Calculated properties

According to SevenNet-0 (machine-learned potential), PdCuPSeS (Cmc21) (remark: doubtful: it relaxed to a cell whose proportions differ from the given one's by over 8%; without LO-TO splitting) has a highest phonon wavenumber at q = 0 (without LO–TO splitting) of 437 cm^-1.
At the PBEsol level, Hf2TiSi2 (C2/m) (remark: without LO-TO splitting) shows a highest phonon wavenumber at q = 0 (without LO–TO splitting) of 506 cm^-1.